{"formula": "CaY4Sb4Te", "sg": "No. 139", "xc": "PBEsol", "elastic shear modulus [GPa]": 35, "E [GPa]": 88}
{"formula": "Ta-Co-Ru compound Ta2CoRu", "sg": "No. 225", "xc": "r2SCAN", "elastic shear modulus [GPa]": 71, "E [GPa]": 193}
{"formula": "Li2BaSnS4", "sg": "I-42m", "xc": "r2SCAN+rVV10", "elastic shear modulus [GPa]": 22, "E [GPa]": 56}
{"formula": "Co6GeSi", "sg": "P-3m1", "xc": "r2SCAN", "elastic shear modulus [GPa]": 67, "E [GPa]": 181}
{"formula": "potassium lanthanum cobalt germanide (K2LaCo4Ge4)", "sg": "No. 139", "xc": "r2SCAN+rVV10", "elastic shear modulus [GPa]": 25, "E [GPa]": 62}
{"formula": "BaNiO3", "sg": "R-3m", "xc": "r2SCAN+U", "elastic shear modulus [GPa]": 40, "E [GPa]": 107}
{"formula": "indium tin telluride (In2Sn2Te3)", "sg": "No. 166", "xc": "r2SCAN+rVV10", "elastic shear modulus [GPa]": 24, "E [GPa]": 59}
{"formula": "CsAlAs2S5", "sg": "No. 1", "xc": "r2SCAN", "elastic shear modulus [GPa]": 8, "E [GPa]": 21}
{"formula": "Ta5C4N", "sg": "No. 87", "xc": "r2SCAN", "elastic shear modulus [GPa]": 211, "E [GPa]": 522}
{"formula": "IrIn3", "sg": "I-4", "xc": "r2SCAN", "elastic shear modulus [GPa]": 11, "E [GPa]": 31}
{"formula": "TiV2C2", "sg": "R-3m", "xc": "LDA", "elastic shear modulus [GPa]": 109, "E [GPa]": 285}
{"formula": "tantalum tungsten carbide (Ta2WC3)", "sg": "No. 164", "xc": "r2SCAN", "elastic shear modulus [GPa]": 216, "E [GPa]": 538}
{"formula": "Pd-Cu-Be-Bi compound Pd15CuBeBi7", "sg": "No. 1", "xc": "r2SCAN", "elastic shear modulus [GPa]": 22, "E [GPa]": 61}
{"formula": "La2Bi4O9", "sg": "P1", "xc": "r2SCAN", "elastic shear modulus [GPa]": 11, "E [GPa]": 30}
{"formula": "KCuZrTe3", "sg": "Cmcm", "xc": "r2SCAN+rVV10", "elastic shear modulus [GPa]": 18, "E [GPa]": 46}
{"formula": "Bi4SeS2", "sg": "No. 166", "xc": "r2SCAN+rVV10", "elastic shear modulus [GPa]": 17, "E [GPa]": 45}
{"formula": "CoFeSi2O6", "sg": "No. 14", "xc": "r2SCAN+U", "elastic shear modulus [GPa]": 60, "E [GPa]": 151}
{"formula": "manganese sesquioxide", "sg": "No. 148", "xc": "r2SCAN", "elastic shear modulus [GPa]": 73, "E [GPa]": 194}
{"formula": "lithium magnesium indium fluoride (LiMg2InF8)", "sg": "No. 13", "xc": "r2SCAN", "elastic shear modulus [GPa]": 44, "E [GPa]": 112}
{"formula": "double perovskite tricalcium tungstate", "xc": "r2SCAN+rVV10", "elastic shear modulus [GPa]": 71, "E [GPa]": 182}
{"formula": "Sr2PdSe", "sg": "I41/amd", "xc": "r2SCAN", "elastic shear modulus [GPa]": 23, "E [GPa]": 59}
{"formula": "BaSr(CN2)2", "sg": "No. 125", "xc": "r2SCAN", "elastic shear modulus [GPa]": 35, "E [GPa]": 90}
{"formula": "yttrium bismuth sulfide (Y3BiS6)", "sg": "No. 12", "xc": "r2SCAN+rVV10", "elastic shear modulus [GPa]": 17, "E [GPa]": 44}
{"formula": "iridium zinc telluride (Ir2ZnTe)", "sg": "No. 129", "xc": "r2SCAN", "elastic shear modulus [GPa]": 33, "E [GPa]": 78}
{"formula": "indium aluminum telluride (In5Al3Te12)", "sg": "No. 1", "xc": "r2SCAN+rVV10", "elastic shear modulus [GPa]": 15, "E [GPa]": 38}
{"formula": "Sc-Hf-Zr-Fe compound Sc4Hf3ZrFe16", "sg": "No. 35", "xc": "r2SCAN", "elastic shear modulus [GPa]": 84, "E [GPa]": 209}
{"formula": "Tl2Ho5In(AsO4)8", "sg": "Pmm2", "xc": "r2SCAN+rVV10", "elastic shear modulus [GPa]": 58, "E [GPa]": 153}
{"formula": "tantalum gold nitride (Ta2AuN)", "sg": "No. 164", "xc": "r2SCAN", "elastic shear modulus [GPa]": 73, "E [GPa]": 199}
{"formula": "actinium bismuth sulfide (Ac3BiS3)", "sg": "No. 161", "xc": "r2SCAN+rVV10", "elastic shear modulus [GPa]": 30, "E [GPa]": 78}
{"formula": "La4Sn2NF", "sg": "No. 31", "xc": "r2SCAN", "elastic shear modulus [GPa]": 20, "E [GPa]": 51}
{"formula": "MgCd4Te5", "sg": "I-4m2", "xc": "r2SCAN+rVV10", "elastic shear modulus [GPa]": 13, "E [GPa]": 36}
{"formula": "GeSi39C40", "sg": "No. 156", "xc": "r2SCAN", "elastic shear modulus [GPa]": 199, "E [GPa]": 461}